Computed values

[DFT-PBEsol] MgCoGeO4 (Imma), +1% biaxial strain in the (010) plane, other dimensions held: mean nearest-neighbour (NN) spacing = 1.938 Å, minimum first-shell coordination distance d_min of O = 1.869 Å, maximum distance from O to its first-shell neighbors = 2.102 Å
[DFT-PBEsol] Zr2TiTaSi8 (P2), +1.12% shear strain between [100] and [010]: mean nearest-neighbour (NN) spacing = 2.563 Å, minimum first-shell coordination distance d_min of Zr = 2.640 Å, maximum distance from Zr to its first-shell neighbors = 2.894 Å